Q: What does ωB97X-D3(BJ) give for gaseous Ga(allyl)Me (name: (allyl)(methyl)gallium)?
A: The zero-point energy is 2.861 eV.